Simulation summary

| Formula | System | Functional | Local moment μ_S (within atomic spheres, t = 72.79 fs) [μ_B] | Local moment μ_S (within atomic spheres, t = 96.79 fs) [μ_B] | Local moment μ_S (within atomic spheres, t = 129.79 fs) [μ_B] | Local moment μ_S (within atomic spheres, t = 171.79 fs) [μ_B] |
|---|---|---|---|---|---|---|
| reconstructed m-HfO2(001) (initially bare) with 11.4 O→S substitutions per nm² | recoil ejection of S from the surface, outward normal impulse on the sulfur atom, bound to the surface via 6 hafnium neighbors and recessed 1.84 Å from the highest atom, recoil energy 10.09 eV, one trajectory in a 1.06 nm² cell at 0 K | r2SCAN molecular dynamics | 0.62 | 0.85 | 0.98 | 1.06 |